{"formula": "PdAuSn4Bi4", "sg": "C2", "case": "1 + 1 superlattice", "xc": "PBE", "density of states within about 0.4 eV of the Fermi level [states/eV per atom]": 0.484}
{"formula": "CoNiGeSi", "sg": "P21/m", "case": "1 + 1 superlattice", "xc": "SCAN", "density of states within about 0.4 eV of the Fermi level [states/eV per atom]": 0.372}
{"formula": "Fe₂MnNiB₄", "sg": "#6", "case": "superlattice period 1 + 1", "xc": "PBE", "density of states within about 0.4 eV of the Fermi level [states/eV per atom]": 0.568, "spin polarisation near the Fermi level [%]": -38.66, "largest spin moment on one atom [μB]": 1.418}
{"formula": "NbMoSe₂S₂", "sg": "#187", "case": "superlattice period 2 + 2", "xc": "GFN1-xTB (tight binding)", "density of states within about 0.4 eV of the Fermi level [states/eV per atom]": 0.581, "highest zone-centre vibration of the computed cell [cm⁻¹]": 340.2}
{"formula": "Ti₂Mo₂CN₃", "sg": "#156", "xc": "PBE", "remark": "doubtful", "density of states within about 0.4 eV of the Fermi level [states/eV per atom]": 0.545, "spin polarisation near the Fermi level [%]": -10.93, "largest spin moment on one atom [μB]": 0.338}
{"formula": "LaCoNiGe₂", "sg": "#129", "case": "superlattice period 1 + 1", "xc": "r²SCAN", "density of states within about 0.4 eV of the Fermi level [states/eV per atom]": 0.734, "spin polarisation near the Fermi level [%]": -12.15, "largest spin moment on one atom [μB]": 1.041}
{"formula": "ordered Hf₀.₂₅Zr₀.₂₅Ti₀.₅Si₀.₅Ge₀.₅", "sg": "#6", "case": "superlattice period 1 + 1", "xc": "PBEsol", "density of states within about 0.4 eV of the Fermi level [states/eV per atom]": 0.382}
{"formula": "tetragonal molybdenum disilicide", "xc": "LAK", "density of states within about 0.4 eV of the Fermi level [states/eV per atom]": 0.080}